Computed values

When [Ru(C2H8N2)(OH)(H2O)3]²⁺(aq) (octahedral, doublet, ligand bound by 2 amine N; ligand, in any protonation state: ethylenediamine) is calculated with ωB97M-V/SMD//B3LYP-D4 with no outer waters, the q_IAO(Ru) is 1.26 e, the intrinsic atomic orbital charge on the ethylenediamine ligand is 0.67 e, the IAO charge on the hydroxide ligand is -0.47 e, the average IAO charge per water ligand is 0.18 e, the highest IAO charge on any H atom is 0.446 e and the integrated spin density on Ru is 0.88.
When [Ru(NH2OH)(OH)(H2O)4]²⁺(aq) (octahedral, doublet, ligand bound by 1 amine N, protonated at O on N; ligand, in any protonation state: hydroxylamine) is calculated with ωB97M-V/SMD//B3LYP-D4 with no outer waters, the q_IAO(Ru) is 1.31 e, the partial charge of the coordinated NH2OH group in the intrinsic atomic orbital basis is 0.32 e, the average IAO charge per water ligand is 0.20 e, the IAO charge on the hydroxide ligand is -0.45 e, the highest IAO charge on any H atom is 0.450 e and the integrated spin density on Ru is 0.84.
We ran ωB97M-V/SMD//B3LYP-D4 with no outer waters on Ru(C2H4NO2)(H2O)4⁺ (aq) (octahedral, singlet, ligand bound by 1 amine N and 1 carboxyl O; ligand, in any protonation state: glycinate) and found that its q_IAO(Ru) is 0.86 e, its intrinsic atomic orbital charge on the glycinate ligand is -0.49 e, its average IAO charge per water ligand is 0.16 e and its highest IAO charge on any H atom is 0.434 e.
When [Ru(C3H6NO3)(H2O)4]²⁺(aq) (octahedral, doublet, ligand bound by 1 amine N and 1 carboxyl O, protonated at alcohol O; ligand, in any protonation state: L-serinate) is calculated with ωB97M-V/SMD//B3LYP-D4 with no outer waters, the q_IAO(Ru) is 1.35 e, the intrinsic atomic orbital charge on the L-serinate ligand is -0.16 e, the average IAO charge per water ligand is 0.20 e, the highest IAO charge on any H atom is 0.453 e and the integrated spin density on Ru is 0.92.
When aqueous [RuF(OH)3(H2O)2]⁻ (octahedral, doublet) is calculated with ωB97M-V/SMD//B3LYP-D4 with no outer waters, the q_IAO(Ru) is 1.33 e, the intrinsic atomic orbital (IAO) partial charge of the F ligand is -0.76 e, the mean IAO charge of the hydroxo ligands is -0.62 e, the average IAO charge per water ligand is 0.14 e, the highest IAO charge on any H atom is 0.433 e and the integrated spin density on Ru is 0.88.
We ran ωB97M-V/SMD//B3LYP-D4 with no outer waters on aqueous [Ru(NO3)(H2O)5]⁺ (octahedral, singlet, ligand bound by 1 O; ligand, in any protonation state: nitrate) and found that its q_IAO(Ru) is 0.93 e, its partial charge of the coordinated NO3 group in the intrinsic atomic orbital basis is -0.76 e, its average IAO charge per water ligand is 0.17 e and its highest IAO charge on any H atom is 0.436 e.
When [Ru(CH3N5)(OH)(H2O)4]²⁺(aq) (octahedral, doublet, ligand bound by 1 ring N, protonated at ring N; ligand, in any protonation state: 5-aminotetrazolate) is calculated with ωB97M-V/SMD//B3LYP-D4 with no outer waters, the q_IAO(Ru) is 1.31 e, the intrinsic atomic orbital charge on the 5-aminotetrazolate ligand is 0.34 e, the IAO charge on the hydroxide ligand is -0.44 e, the average IAO charge per water ligand is 0.20 e, the highest IAO charge on any H atom is 0.448 e and the integrated spin density on Ru is 0.83.
We ran ωB97M-V/SMD//B3LYP-D4 with no outer waters on aqueous [Ru(NH3)2(OH)(H2O)3]⁺ (octahedral, singlet) and found that its q_IAO(Ru) is 0.81 e, its IAO group charge q(NH₃), mean per ammine ligand is 0.24 e, its average IAO charge per water ligand is 0.13 e, its IAO charge on the hydroxide ligand is -0.69 e and its highest IAO charge on any H atom is 0.429 e.
We ran ωB97M-V/SMD//B3LYP-D4 with no outer waters on [RuOF3(OH)(H2O)]⁰(aq) (distorted octahedral, singlet) and found that its q_IAO(Ru) is 2.02 e, its average F ligand charge (IAO) is -0.56 e, its IAO-derived charge on the oxo (=O) ligand is -0.21 e, its sum of IAO atomic charges over the coordinated water molecule is 0.13 e, its IAO charge on the hydroxide ligand is -0.26 e and its highest IAO charge on any H atom is 0.436 e.
We ran ωB97M-V/SMD//B3LYP-D4 with no outer waters on [Ru(C2H3N)(H2O)5]3+ in water (octahedral, doublet, ligand bound by 1 N; ligand, in any protonation state: acetonitrile) and found that its q_IAO(Ru) is 1.43 e, its intrinsic atomic orbital charge on the acetonitrile ligand is 0.26 e, its average IAO charge per water ligand is 0.26 e, its highest IAO charge on any H atom is 0.461 e and its integrated spin density on Ru is 0.91.
We ran ωB97M-V/SMD//B3LYP-D4 with no outer waters on [RuF3(OH)2(H2O)]− in water (octahedral, triplet) and found that its q_IAO(Ru) is 1.78 e, its average F ligand charge (IAO) is -0.66 e, its mean IAO charge of the hydroxo ligands is -0.49 e, its sum of IAO atomic charges over the coordinated water molecule is 0.17 e, its highest IAO charge on any H atom is 0.442 e and its integrated spin density on Ru is 1.64.